Simulation summary

| Compound | Space group | Case | Theory | Remark | Result |
|---|---|---|---|---|---|
| SnPbGe2 | Cc | - | AM05 | - | density of states within about 0.4 eV of the Fermi level 0.143 states/eV per atom |
| Ti6CrAl5 | P2/m | - | r2SCAN | - | density 4.183 g/cm³; mean distance to the nearest neighbour 2.723 Å; lattice constant a 4.777 Å; lattice constant b 5.747 Å; lattice constant c 6.868 Å; β of the conventional cell 93.32 ° |
| CaTiBr5 | C2/c | - | vdW-DF2 | doubtful | hole mass (harmonic mean over directions) 3.810 m_e |
| UWB4 | Cmmm | biaxially strained by +1% in the (001) plane | PBEsol | doubtful | net moment 0.12 μB/atom |